Task: estimate the r2SCAN+U result for tavorite lithium nickel fluorosulfate.
Answer: isochoric specific heat at 298 K 0.753 J/(g K)

Task: estimate the r2SCAN + SOC result for strontium silver silicide (SrAg₂Si₂) [I4/mmm] (remark: The undoped crystal's own electrons and holes change the coefficient by 10 μV/K or more up to 10²⁰ per cm³ at 300 K, up to 10²¹ at 600 K and up to 10²¹ at 900 K, and the second set's often at heavier doping and lower temperature too. Those values hang on the overlap, and on giving electrons and holes the same relaxation time. r2SCAN can close a real gap).
Answer: undoped Seebeck coefficient (a, 300 K) -1 μV/K, undoped Seebeck coefficient (a, 600 K) -2 μV/K, undoped Seebeck coefficient (a, 900 K) -2 μV/K, undoped Seebeck coefficient (c, 300 K) 1 μV/K, undoped Seebeck coefficient (c, 600 K) 3 μV/K and undoped Seebeck coefficient (c, 900 K) 6 μV/K

Q: What does r2SCAN give for sulfoapatite Ba₁₀P₆O₂₄S?
A: The nearest neighbours (P–O) is 1.55 Å, the nearest neighbours (Ba–O) is 2.66 Å and the nearest neighbours (Ba–S) is 3.18 Å.

Task: estimate the r2SCAN result for Sr2B5O9(OH)·H2O [P1] (remark: signs depend on the cell's orientation).
Answer: piezoelectric stress coefficient (e31) 0.05 C/m², piezoelectric stress coefficient (e32) 0.10 C/m², piezoelectric stress coefficient (e33) -0.12 C/m², piezoelectric stress coefficient (e34) 0.04 C/m², piezoelectric stress coefficient (e35) 0.14 C/m² and piezoelectric stress coefficient (e36) 0.07 C/m²